Relaxed structures from a DFT study of Cd on Si's site at the 90° Shockley partial in Si (Fd-3m)

They can include metastable forms and reference structures, such as a clean host or a free molecule. Learned potentials proposed many of the starting structures, and made any amorphous part.

The defect in the dipole's cell (CdSi575, charge -2), relaxed in r2SCAN:
576
Lattice="18.8602 -18.9094 0.0129 21.0645 18.9094 -0.0214 0 0 15.3992" pbc="T T T"
Si 19.638 -16.153 0.018
Si 21.825 -15.354 0.019
Si 15.069 -13.007 0.015
Si 21.733 -12.999 0.013
Si 17.288 -12.207 0.016
Si 23.916 -12.173 0.011
Si 10.549 -9.875 0.019
Si 17.261 -9.841 0.013
Si 23.888 -9.836 0.007
Si 19.486 -9.054 0.011
Si 19.521 -6.693 0.011
Si 28.305 -5.971 0.018
Si 8.258 -5.886 0.011
Si 15.069 -5.898 0.005
Si 21.748 -5.902 0.007
Si 28.366 -3.65 0.02
Si 34.781 -3.601 -0.005
Si 15.168 -3.532 0.004
Si 21.86 -3.542 0.009
Si 3.677 -2.757 0.021
Si 17.442 -2.757 0.005
Si 24.097 -2.755 -0.001
Si 17.74 -0.408 0.013
Si 1.086 0.395 0.031
Si 19.98 0.396 -0.003
Si 20.264 2.746 0.007
Si 34.006 2.687 0.019
Si 7.341 2.791 0.001
Si 13.745 2.895 0.016
Si 29.346 3.414 0.019
Si 22.516 3.538 0.009
Si 36.212 3.535 0.002
Si 15.954 3.606 0.007
Si 29.365 5.814 0.022
Si 16.015 5.941 0.008
Si 22.62 5.898 0.005
Si 31.612 6.632 0.004
Si 18.226 6.713 0.003
Si 24.867 6.672 0.009
Si 24.892 9.041 0.004
Si 11.643 9.069 -0.012
Si 18.244 9.06 0.005
Si 13.847 9.841 0.023
Si 27.127 9.828 0.015
Si 20.453 9.852 -0.001
Si 20.415 12.208 -0.003
Si 27.1 12.204 0.002
Si 16.005 12.97 -0.011
Si 22.626 12.996 -0.004
Si 22.532 15.355 -0.006
Si 18.088 16.147 -0.012
Si 30.538 -2.915 0.081
Si 3.351 -0.397 0.082
Si 7.632 0.428 0.071
Si 13.814 12.175 0.054
Si 13.348 0.613 0.263
Cd 31.063 -0.505 0.621
Si 11.135 0.617 1.255
Si 11.719 -3.426 1.806
Si 33.383 -0.54 1.8
Si 10.579 2.868 1.759
Si 16.32 -16.149 1.941
Si 18.52 -15.348 1.944
Si 18.422 -12.991 1.938
Si 25.026 -12.96 1.922
Si 13.892 -12.264 1.939
Si 20.628 -12.2 1.936
Si 13.891 -9.87 1.931
Si 20.597 -9.843 1.933
Si 27.189 -9.818 1.905
Si 16.13 -9.066 1.939
Si 29.406 -9.086 1.926
Si 9.43 -9.045 1.943
Si 22.804 -9.043 1.933
Si 29.405 -6.767 1.928
Si 16.166 -6.689 1.941
Si 22.835 -6.692 1.933
Si 9.434 -6.641 1.931
Si 18.413 -5.909 1.936
Si 25.049 -5.908 1.923
Si 11.686 -5.826 1.869
Si 25.153 -3.553 1.927
Si 4.831 -3.534 1.949
Si 18.52 -3.545 1.939
Si 20.771 -2.753 1.929
Si 27.371 -2.782 1.94
Si 33.74 -2.842 1.944
Si 14.056 -2.702 1.908
Si 21.052 -0.401 1.914
Si 27.638 -0.417 1.902
Si 23.327 0.381 1.868
Si 37.706 0.399 1.912
Si 23.631 2.732 1.92
Si 4.077 2.76 1.934
Si 16.968 2.755 1.936
Si 32.723 3.36 1.937
Si 19.194 3.546 1.933
Si 25.928 3.476 1.915
Si 6.228 3.607 1.905
Si 12.713 3.732 1.92
Si 32.718 5.779 1.928
Si 19.297 5.902 1.928
Si 25.995 5.857 1.922
Si 12.735 6.039 1.929
Si 14.95 6.743 1.932
Si 21.522 6.696 1.928
Si 8.343 6.769 1.862
Si 28.265 9.024 1.937
Si 14.951 9.071 1.941
Si 21.553 9.057 1.926
Si 23.779 9.845 1.925
Si 17.149 9.857 1.927
Si 17.106 12.201 1.923
Si 23.752 12.211 1.923
Si 19.3 12.995 1.921
Si 25.976 13.009 1.926
Si 19.2 15.347 1.912
Si 21.389 16.144 1.916
Si 21.078 18.505 1.923
Si 31.592 -5.971 2.02
Si 31.558 -3.641 2.034
Si 7.056 -2.707 1.956
Si 14.529 -0.374 2.008
Si 4.483 0.414 2.001
Si 16.746 0.4 1.96
Si 30.357 2.668 2.046
Si 28.257 6.626 1.962
Si 6.795 -0.34 2.107
Si 29.739 0.435 2.494
Si 11.235 -0.343 3.462
Si 34.357 0.35 3.729
Si 9.47 3.684 3.695
Si 26.091 -9.065 3.837
Si 12.775 -9.033 3.847
Si 26.096 -6.737 3.847
Si 12.792 -6.634 3.825
Si 28.31 -6.028 3.848
Si 24.073 -2.763 3.846
Si 10.658 -2.649 3.753
Si 24.28 -0.409 3.843
Si 36.625 -0.405 3.829
Si 1.104 0.403 3.846
Si 26.498 0.353 3.777
Si 34.002 2.704 3.835
Si 13.686 2.783 3.826
Si 22.526 3.536 3.842
Si 36.217 3.535 3.84
Si 22.63 5.901 3.846
Si 9.452 6.008 3.763
Si 24.878 6.679 3.84
Si 18.234 9.042 3.847
Si 24.909 9.057 3.844
Si 20.443 9.84 3.85
Si 20.407 12.197 3.845
Si 27.143 12.252 3.846
Si 22.616 12.986 3.845
Si 22.515 15.343 3.84
Si 18.101 16.146 3.843
Si 19.647 -16.147 3.869
Si 21.833 -15.343 3.87
Si 15.069 -13.011 3.859
Si 21.735 -12.992 3.862
Si 17.289 -12.213 3.862
Si 23.927 -12.193 3.856
Si 10.548 -9.874 3.864
Si 17.263 -9.85 3.859
Si 23.892 -9.85 3.854
Si 19.486 -9.062 3.858
Si 19.52 -6.702 3.857
Si 15.053 -5.871 3.863
Si 21.742 -5.907 3.855
Si 8.32 -5.805 3.864
Si 28.333 -3.719 3.857
Si 21.848 -3.553 3.852
Si 34.807 -3.616 3.87
Si 15.128 -3.494 3.869
Si 8.309 -3.39 3.854
Si 3.652 -2.765 3.864
Si 17.421 -2.745 3.865
Si 3.336 -0.404 3.869
Si 17.722 -0.395 3.919
Si 13.431 0.425 3.9
Si 19.991 0.395 3.869
Si 20.273 2.747 3.854
Si 27 2.685 3.876
Si 7.297 2.892 3.856
Si 15.903 3.554 3.855
Si 29.35 5.844 3.935
Si 15.993 5.906 3.856
Si 31.608 6.634 3.856
Si 18.208 6.691 3.851
Si 11.644 6.775 3.851
Si 11.639 9.094 3.855
Si 13.857 9.82 3.876
Si 27.148 9.86 3.853
Si 13.836 12.141 3.897
Si 16.017 12.956 3.866
Si 30.46 -2.831 3.995
Si 29.32 3.452 3.978
Si 7.708 0.602 4.122
Si 29.868 -0.599 4.592
Si 9.911 0.608 5.123
Si 27.658 -0.615 5.553
Si 10.448 2.851 5.627
Si 11.709 -3.436 5.738
Si 33.431 -0.423 5.718
Si 37.745 0.4 5.734
Si 8.358 6.751 5.712
Si 16.308 -16.155 5.792
Si 18.513 -15.357 5.796
Si 18.416 -12.998 5.79
Si 25.025 -12.943 5.795
Si 13.94 -12.209 5.784
Si 20.623 -12.208 5.789
Si 20.588 -9.853 5.786
Si 13.914 -9.833 5.771
Si 27.197 -9.825 5.757
Si 22.794 -9.061 5.779
Si 29.402 -9.059 5.79
Si 9.427 -9.048 5.79
Si 16.149 -9.05 5.782
Si 16.179 -6.682 5.778
Si 22.815 -6.716 5.781
Si 29.399 -6.737 5.795
Si 9.432 -6.648 5.786
Si 31.603 -5.99 5.829
Si 18.422 -5.907 5.78
Si 25.024 -5.946 5.773
Si 11.679 -5.833 5.763
Si 25.083 -3.613 5.778
Si 4.816 -3.55 5.779
Si 18.53 -3.548 5.779
Si 27.289 -2.901 5.766
Si 20.778 -2.752 5.778
Si 33.704 -2.791 5.777
Si 7.026 -2.71 5.771
Si 14.017 -2.697 5.817
Si 21.046 -0.4 5.794
Si 4.324 0.408 5.82
Si 16.588 0.405 5.844
Si 23.275 0.404 5.776
Si 16.955 2.746 5.782
Si 4.082 2.772 5.782
Si 23.595 2.752 5.782
Si 19.189 3.538 5.775
Si 25.871 3.522 5.768
Si 32.865 3.507 5.787
Si 6.238 3.631 5.799
Si 12.661 3.584 5.753
Si 12.705 5.929 5.76
Si 19.295 5.898 5.775
Si 25.969 5.891 5.778
Si 32.784 5.88 5.777
Si 14.918 6.694 5.783
Si 21.523 6.687 5.771
Si 28.218 6.686 5.817
Si 14.937 9.033 5.794
Si 21.553 9.048 5.771
Si 28.249 9.063 5.794
Si 17.145 9.816 5.778
Si 23.779 9.833 5.77
Si 17.118 12.156 5.773
Si 23.747 12.199 5.767
Si 19.304 12.986 5.773
Si 25.968 12.997 5.768
Si 19.213 15.343 5.765
Si 21.403 16.145 5.77
Si 21.134 18.513 5.762
Si 31.57 -3.664 5.865
Si 6.531 -0.374 5.881
Si 14.265 -0.335 5.946
Si 30.637 2.685 5.878
Si 31.241 0.378 6.185
Si 9.816 -0.373 7.308
Si 26.724 0.332 7.537
Si 10.408 -2.682 7.596
Si 24.418 -0.405 7.644
Si 34.516 0.362 7.619
Si 9.467 3.676 7.586
Si 9.444 5.999 7.639
Si 19.65 -16.149 7.72
Si 21.835 -15.347 7.72
Si 15.071 -13 7.716
Si 21.742 -12.99 7.713
Si 17.292 -12.204 7.717
Si 23.926 -12.16 7.711
Si 10.546 -9.868 7.717
Si 17.261 -9.839 7.713
Si 23.901 -9.818 7.707
Si 12.782 -9.055 7.698
Si 19.486 -9.054 7.711
Si 26.108 -9.036 7.683
Si 12.812 -6.669 7.675
Si 19.517 -6.693 7.711
Si 26.13 -6.696 7.697
Si 8.257 -5.883 7.71
Si 15.067 -5.898 7.705
Si 21.744 -5.903 7.707
Si 28.343 -5.928 7.717
Si 28.387 -3.582 7.723
Si 34.803 -3.628 7.683
Si 8.185 -3.51 7.698
Si 15.166 -3.531 7.704
Si 21.847 -3.543 7.708
Si 3.68 -2.758 7.722
Si 17.439 -2.757 7.705
Si 24.079 -2.753 7.698
Si 17.731 -0.407 7.716
Si 36.733 -0.409 7.67
Si 1.113 0.4 7.739
Si 19.966 0.398 7.7
Si 20.255 2.748 7.707
Si 27.014 2.692 7.66
Si 34.016 2.7 7.718
Si 7.343 2.791 7.7
Si 13.746 2.892 7.715
Si 29.329 3.432 7.732
Si 22.505 3.542 7.706
Si 36.227 3.544 7.708
Si 15.956 3.599 7.705
Si 29.354 5.832 7.717
Si 16.019 5.933 7.705
Si 22.614 5.902 7.704
Si 31.606 6.64 7.7
Si 11.648 6.742 7.68
Si 18.228 6.709 7.703
Si 24.859 6.677 7.705
Si 24.889 9.046 7.703
Si 11.644 9.064 7.686
Si 18.248 9.055 7.705
Si 13.85 9.828 7.717
Si 20.456 9.847 7.698
Si 27.12 9.845 7.715
Si 13.824 12.162 7.743
Si 20.42 12.203 7.696
Si 27.096 12.215 7.702
Si 16.02 12.945 7.688
Si 22.63 12.993 7.696
Si 22.536 15.351 7.695
Si 18.103 16.134 7.689
Si 30.605 -2.85 7.837
Si 3.369 -0.396 7.786
Si 7.634 0.428 7.77
Si 13.349 0.611 7.963
Si 31.148 -0.605 8.358
Si 11.136 0.615 8.954
Si 33.346 -0.603 9.389
Si 11.719 -3.425 9.506
Si 10.58 2.867 9.458
Si 16.33 -16.149 9.644
Si 18.529 -15.346 9.644
Si 18.425 -12.989 9.638
Si 25.027 -12.959 9.622
Si 13.894 -12.26 9.639
Si 20.631 -12.198 9.636
Si 13.89 -9.867 9.63
Si 20.598 -9.842 9.632
Si 27.189 -9.819 9.604
Si 16.13 -9.065 9.639
Si 29.406 -9.095 9.622
Si 9.43 -9.041 9.643
Si 22.806 -9.042 9.633
Si 29.401 -6.775 9.628
Si 16.164 -6.689 9.641
Si 22.834 -6.692 9.63
Si 9.433 -6.637 9.63
Si 18.41 -5.909 9.637
Si 25.048 -5.909 9.622
Si 11.685 -5.824 9.569
Si 25.137 -3.556 9.623
Si 18.515 -3.545 9.64
Si 33.749 -2.897 9.632
Si 20.764 -2.753 9.631
Si 27.353 -2.786 9.649
Si 14.056 -2.702 9.609
Si 21.036 -0.4 9.619
Si 27.581 -0.427 9.562
Si 23.304 0.389 9.574
Si 37.729 0.401 9.614
Si 23.616 2.739 9.618
Si 4.083 2.76 9.634
Si 16.966 2.754 9.638
Si 32.729 3.375 9.634
Si 19.192 3.545 9.636
Si 25.911 3.488 9.612
Si 6.232 3.608 9.604
Si 12.713 3.729 9.62
Si 32.717 5.793 9.622
Si 19.296 5.901 9.632
Si 25.986 5.868 9.619
Si 12.737 6.036 9.627
Si 28.244 6.647 9.649
Si 14.954 6.733 9.627
Si 21.521 6.696 9.63
Si 8.344 6.768 9.56
Si 28.26 9.041 9.631
Si 14.957 9.058 9.633
Si 21.553 9.057 9.628
Si 23.779 9.845 9.627
Si 17.152 9.851 9.628
Si 17.113 12.195 9.629
Si 23.753 12.21 9.626
Si 19.307 12.988 9.622
Si 25.975 13.012 9.63
Si 19.206 15.339 9.617
Si 21.394 16.142 9.617
Si 21.097 18.503 9.623
Si 31.596 -6.014 9.708
Si 4.832 -3.533 9.652
Si 7.058 -2.707 9.657
Si 14.528 -0.374 9.712
Si 4.495 0.415 9.704
Si 16.744 0.4 9.665
Si 30.371 2.645 9.715
Si 31.573 -3.689 9.772
Si 6.803 -0.339 9.808
Si 29.775 0.333 9.972
Si 11.233 -0.342 11.163
Si 34.29 0.331 11.396
Si 9.47 3.682 11.394
Si 26.089 -9.069 11.536
Si 12.775 -9.033 11.547
Si 26.093 -6.741 11.546
Si 12.791 -6.634 11.525
Si 28.308 -6.037 11.548
Si 21.848 -3.549 11.55
Si 24.073 -2.76 11.546
Si 10.658 -2.649 11.454
Si 24.298 -0.403 11.527
Si 36.592 -0.413 11.481
Si 1.112 0.404 11.546
Si 26.521 0.361 11.482
Si 33.99 2.695 11.531
Si 13.685 2.783 11.528
Si 22.525 3.537 11.547
Si 36.211 3.528 11.534
Si 22.629 5.902 11.549
Si 9.451 6.006 11.462
Si 24.877 6.681 11.545
Si 11.644 6.772 11.548
Si 24.909 9.058 11.546
Si 27.143 12.252 11.548
Si 22.616 12.985 11.547
Si 22.516 15.342 11.543
Si 18.1 16.144 11.541
Si 19.651 -16.147 11.569
Si 21.835 -15.344 11.569
Si 15.065 -13.015 11.559
Si 21.736 -12.993 11.562
Si 17.287 -12.216 11.561
Si 23.927 -12.195 11.556
Si 10.546 -9.874 11.563
Si 17.262 -9.851 11.558
Si 23.891 -9.852 11.554
Si 19.486 -9.062 11.557
Si 19.52 -6.702 11.555
Si 15.053 -5.871 11.564
Si 21.743 -5.905 11.554
Si 8.321 -5.806 11.565
Si 28.331 -3.728 11.554
Si 34.8 -3.601 11.597
Si 15.127 -3.494 11.57
Si 8.309 -3.391 11.555
Si 3.653 -2.765 11.565
Si 17.42 -2.744 11.568
Si 3.342 -0.404 11.569
Si 17.722 -0.395 11.625
Si 13.429 0.426 11.602
Si 19.993 0.395 11.579
Si 20.273 2.747 11.557
Si 26.985 2.698 11.57
Si 7.298 2.891 11.556
Si 29.311 3.462 11.646
Si 15.902 3.555 11.558
Si 29.344 5.844 11.598
Si 15.992 5.908 11.558
Si 31.608 6.632 11.557
Si 18.207 6.691 11.554
Si 18.233 9.043 11.552
Si 11.639 9.09 11.554
Si 13.862 9.801 11.563
Si 20.443 9.84 11.553
Si 27.149 9.86 11.555
Si 13.845 12.117 11.59
Si 20.407 12.196 11.55
Si 16.014 12.963 11.563
Si 30.471 -2.873 11.704
Si 7.709 0.602 11.825
Si 29.913 -0.61 12.154
Si 9.91 0.609 12.826
Si 27.725 -0.627 13.216
Si 10.448 2.853 13.328
Si 11.709 -3.437 13.439
Si 33.394 -0.4 13.411
Si 37.709 0.396 13.407
Si 8.356 6.746 13.411
Si 21.11 18.512 13.442
Si 16.3 -16.158 13.486
Si 18.506 -15.361 13.489
Si 18.412 -13.002 13.489
Si 25.023 -12.947 13.495
Si 13.942 -12.205 13.483
Si 20.62 -12.211 13.487
Si 20.586 -9.855 13.485
Si 13.917 -9.831 13.47
Si 27.192 -9.832 13.456
Si 9.429 -9.053 13.491
Si 22.792 -9.063 13.478
Si 29.397 -9.066 13.488
Si 16.151 -9.047 13.481
Si 9.432 -6.651 13.487
Si 16.182 -6.681 13.478
Si 22.815 -6.716 13.479
Si 29.392 -6.747 13.496
Si 31.606 -6.024 13.511
Si 18.426 -5.906 13.48
Si 25.024 -5.947 13.472
Si 11.679 -5.834 13.464
Si 4.816 -3.552 13.481
Si 25.092 -3.61 13.471
Si 18.535 -3.547 13.48
Si 27.301 -2.908 13.468
Si 20.785 -2.752 13.48
Si 33.665 -2.773 13.489
Si 7.026 -2.71 13.471
Si 14.016 -2.696 13.518
Si 21.072 -0.402 13.495
Si 4.321 0.406 13.522
Si 16.587 0.406 13.547
Si 23.315 0.398 13.482
Si 16.955 2.749 13.485
Si 23.605 2.75 13.481
Si 30.63 2.715 13.514
Si 4.08 2.771 13.482
Si 19.191 3.539 13.478
Si 25.88 3.52 13.481
Si 32.861 3.508 13.484
Si 6.236 3.628 13.499
Si 12.66 3.587 13.454
Si 12.704 5.932 13.461
Si 19.295 5.899 13.477
Si 25.975 5.888 13.479
Si 32.791 5.878 13.478
Si 14.916 6.7 13.484
Si 21.524 6.687 13.475
Si 28.231 6.663 13.512
Si 14.934 9.04 13.498
Si 21.553 9.048 13.474
Si 28.256 9.047 13.488
Si 17.14 9.826 13.478
Si 23.78 9.832 13.473
Si 17.11 12.169 13.479
Si 23.747 12.198 13.469
Si 19.298 12.992 13.473
Si 25.968 12.994 13.471
Si 19.207 15.35 13.471
Si 21.398 16.147 13.467
Si 31.559 -3.718 13.574
Si 6.529 -0.375 13.583
Si 14.265 -0.335 13.647
Si 31.217 0.45 13.706
Si 9.815 -0.374 15.01
Si 26.811 0.32 15.241
Si 10.407 -2.683 15.296
Si 24.479 -0.413 15.347
Si 34.487 0.35 15.345
Si 9.465 3.678 15.287
Si 9.443 6 15.34
Si 12.784 -9.057 15.398
Si 26.09 -9.061 15.383
Si 12.813 -6.671 15.375
Si 26.105 -6.731 15.397
Si 8.184 -3.512 15.398
Si 36.707 -0.398 15.353
Si 27.038 2.682 15.362
Si 11.646 6.746 15.381
